PBEsol on HSE06 geometries gives germanium on the silicon site neighboring interstitial oxygen in beta-silicon nitride (charge -1, spin 1/2, about C1 symmetry, nucleus: N with 2 Si at 1.71 to 1.78 Å and 1 Ge at 1.82 Å, 2.17 Å from the atom with the most spin) (remark: this charge is never the stable one) an isotropic ¹⁴N hfcc of 6.16 MHz, a dipolar hyperfine coupling T of ¹⁴N (A∥ = A_iso + 2T) of 13.4 MHz and a ∫(ρ↑ − ρ↓) dV over the atom's Voronoi cell of 0.240 electrons.